Calculated properties

[GLLB-SC] KLiS in P4/nmm (remark: doubtful): orientationally averaged effective hole mass (harmonic average) = 1.354 m₀
[r²SCAN+D3(BJ)] PoTeSe4 in P2/m (remark: doubtful): orientationally averaged effective hole mass (harmonic average) = 0.356 m₀
[LDA (VWN)] rhombohedral Ca4N2HI in No. 166: orientationally averaged effective hole mass (harmonic average) = 0.556 m₀
[AM05] cubic MgCuP in No. 216: orientationally averaged effective hole mass (harmonic average) = 0.209 m₀
[r²SCAN+rVV10] monoclinic YTeH in No. 12 (remark: doubtful): orientationally averaged effective hole mass (harmonic average) = 0.929 m₀
[HSE06] rhombohedral GaAl7N4P4 in No. 160 (remark: doubtful: the gap is so narrow that the bands may be inverted): orientationally averaged effective hole mass (harmonic average) = 0.347 m₀
[SOGGA] Y2InCu3O6 in C2/m (remark: doubtful): orientationally averaged effective hole mass (harmonic average) = 2.647 m₀
[PBEsol] tetragonal AgBGeO4 in No. 82 (remark: doubtful): orientationally averaged effective hole mass (harmonic average) = 2.000 m₀
[PBEsol] trigonal RbCdIrCl6 in No. 149 (remark: doubtful): orientationally averaged effective hole mass (harmonic average) = 2.664 m₀
[r²SCAN+D3(BJ)] BaMgBiF in P4/nmm: orientationally averaged effective hole mass (harmonic average) = 0.397 m₀
[r²SCAN] monoclinic Sn3Ge3SeSTe4 in No. 8: orientationally averaged effective hole mass (harmonic average) = 0.176 m₀, Hill-averaged shear modulus GH = 19.21 GPa, polycrystalline Young's modulus (Hill) = 47.32 GPa, νH = 0.232, vL (polycrystal) = 3.098 km s⁻¹, S-wave velocity of the polycrystalline material = 1.831 km s⁻¹
[PBEsol] trigonal Ca2CdTe3 in No. 164: orientationally averaged effective hole mass (harmonic average) = 0.378 m₀, Hill-averaged shear modulus GH = 21.88 GPa, polycrystalline Young's modulus (Hill) = 56.47 GPa, C11 = 73.26 GPa, C12 = 30.09 GPa